Calculated properties

At the r2SCAN+rVV10 level, MoOCl4 adsorbed on clean TiN(100) (supercell area of 1.16 nm²) (remark: the adsorbed molecule has a nearly broken bond) shows a shortest distance from the molecule's O to the surface's Ti of 1.75 Å, a shortest distance from the molecule's Cl to the surface's Ti of 2.41 Å, a shortest distance from the molecule's Mo to the surface's N of 2.20 Å, a maximum fractional increase in the molecule's Mo-O bond length upon adsorption of 22 % and an adsorbate net charge from Bader analysis of -1.71 e.
According to r2SCAN+rVV10, H2O adsorbed on a full inhibitor layer of (dimethylamino)trimethylsilane (bound by SiMe3(NMe2) → SiC3H9* + C2H6N*; 1.3 per nm²) on bare C54-phase TiSi2(001) (supercell area of 1.57 nm²) (remark: the slab has a lower form) has a shortest distance from the molecule's O to the surface's Ti of 2.25 Å.